{"compound": "LaLi2In", "space_group": "Fm-3m", "system": "at 1 GPa", "method": "GGA-PBEsol", "cell length a [angstrom]": 6.977, "mass density [g/cm³]": 5.233, "avg. NN distance rNN [angstrom]": 3.021, "smallest first-neighbour distance of indium [angstrom]": 3.021, "maximum distance from In to its first-shell neighbors [angstrom]": 3.021, "relative volume change [%]": -2.202}
{"compound": "ordered Sr0.75Ca0.25FeO2", "space_group": "Pmmm", "method": "PBE+U", "cell length a [angstrom]": 3.419, "lattice parameter b [angstrom]": 4.049, "c [angstrom]": 16.19}
{"compound": "Ga4N3Cl3", "system": "sheet", "method": "DFT-LDA", "cell length a [angstrom]": 3.226, "lattice parameter b [angstrom]": 16.08, "avg. NN distance rNN [angstrom]": 1.942, "out-of-plane distance between the outermost atoms [angstrom]": 5.525}
{"compound": "Ti2TaAlC2", "space_group": "P63/mmc", "system": "-1.2% biaxial strain in the (0001) plane", "method": "GGA-PBEsol", "cell length a [angstrom]": 3.052, "c [angstrom]": 18.67, "mass density [g/cm³]": 7.226, "avg. NN distance rNN [angstrom]": 2.223, "smallest first-neighbour distance of carbon [angstrom]": 2.069, "maximum distance from C to its first-shell neighbors [angstrom]": 2.216}
{"compound": "GeSi2O6", "space_group": "C2", "system": "-1.6% uniaxial strain along [001]", "method": "GGA-PBE", "cell length a [angstrom]": 8.851, "lattice parameter b [angstrom]": 5.016, "c [angstrom]": 5.486, "mass density [g/cm³]": 3.065, "avg. NN distance rNN [angstrom]": 1.644, "average strain perpendicular to the loading direction [%]": 0.359}
{"compound": "H2MnFeO4", "space_group": "Pmc21", "method": "r²SCAN", "cell length a [angstrom]": 3.050, "lattice parameter b [angstrom]": 4.536, "c [angstrom]": 9.750, "mass density [g/cm³]": 4.353, "avg. NN distance rNN [angstrom]": 1.396, "smallest first-neighbour distance of hydrogen [angstrom]": 0.990}
{"compound": "RbKVO3 (rubidium potassium vanadium oxide)", "space_group": "Cmcm", "method": "PBE+U", "cell length a [angstrom]": 6.403, "lattice parameter b [angstrom]": 12.10, "c [angstrom]": 5.624}
{"compound": "Zn2SSe", "space_group": "P3m1", "method": "GGA-PBEsol", "cell length a [angstrom]": 3.881, "c [angstrom]": 6.380, "mass density [g/cm³]": 4.825, "avg. NN distance rNN [angstrom]": 2.352, "smallest first-neighbour distance of zinc [angstrom]": 2.321, "maximum distance from Zn to its first-shell neighbors [angstrom]": 2.446}
{"compound": "MgCuPCl", "space_group": "Pmm2", "system": "-0.75% [100] uniaxial strain", "method": "GGA-PBE", "cell length a [angstrom]": 3.470, "lattice parameter b [angstrom]": 4.264, "c [angstrom]": 6.134, "mass density [g/cm³]": 2.823, "avg. NN distance rNN [angstrom]": 2.325, "smallest first-neighbour distance of phosphorus [angstrom]": 2.205}
{"compound": "Y6Ni2Cd intermetallic", "space_group": "Immm", "method": "GGA-PBE", "cell length a [angstrom]": 9.330, "lattice parameter b [angstrom]": 9.714, "c [angstrom]": 10.11}
{"compound": "In3P2As", "space_group": "P3m1", "method": "DFT-LDA", "cell length a [angstrom]": 4.172, "c [angstrom]": 10.22, "mass density [g/cm³]": 5.189, "avg. NN distance rNN [angstrom]": 2.539}
{"compound": "In3Ga2AsSb4", "space_group": "R3m", "system": "-0.8% biaxial strain in the (0001) plane", "method": "GGA-PBEsol", "cell length a [angstrom]": 4.405, "c [angstrom]": 54.79, "mass density [g/cm³]": 5.660, "avg. NN distance rNN [angstrom]": 2.679, "smallest first-neighbour distance of gallium [angstrom]": 2.626, "maximum distance from Ga to its first-shell neighbors [angstrom]": 2.679}
{"compound": "Sr2CaCr6O12 (strontium calcium chromium oxide)", "space_group": "P-6", "method": "PBE+U", "cell length a [angstrom]": 9.399, "c [angstrom]": 3.127}
{"compound": "MgTaNbO6", "space_group": "P-421m", "method": "GGA-PBEsol", "cell length a [angstrom]": 4.727, "c [angstrom]": 9.165, "mass density [g/cm³]": 6.392, "avg. NN distance rNN [angstrom]": 1.987, "smallest first-neighbour distance of magnesium [angstrom]": 2.076, "maximum distance from Mg to its first-shell neighbors [angstrom]": 2.107}
{"compound": "HfZrTiN3", "space_group": "P3m1", "method": "GGA-PBEsol", "cell length a [angstrom]": 3.138, "c [angstrom]": 7.636, "mass density [g/cm³]": 9.173, "avg. NN distance rNN [angstrom]": 2.191, "smallest first-neighbour distance of zirconium [angstrom]": 2.246, "maximum distance from Zr to its first-shell neighbors [angstrom]": 2.282}
{"compound": "ZrVS4", "space_group": "P-6m2", "system": "-1% biaxial strain in the (0001) plane", "method": "PBE+D3(BJ)", "cell length a [angstrom]": 3.323, "c [angstrom]": 11.76, "mass density [g/cm³]": 3.992, "avg. NN distance rNN [angstrom]": 2.457, "smallest first-neighbour distance of zirconium [angstrom]": 2.520, "maximum distance from Zr to its first-shell neighbors [angstrom]": 2.520}